Calculated properties

When Pd4Mo (R-3m, #166) is calculated with TM, the V/N is 14.8 A^3/atom.